| crystal | symmetry | system | theory | unit-cell parameter a [Å] | c-axis length [Å] | ρ [g/cm³] | average nearest-neighbor distance [Å] | shortest bond length from N to its first coordination sphere [Å] | longest N bond length in the first coordination shell [Å] |
|---|---|---|---|---|---|---|---|---|---|
| HfZrN2 | P-6m2, No. 187 | uniaxial strain ∥ [1-100]: -2.25% | PBEsol | 3.094 | 5.436 | 10.82 | 2.226 | 2.218 | 2.279 |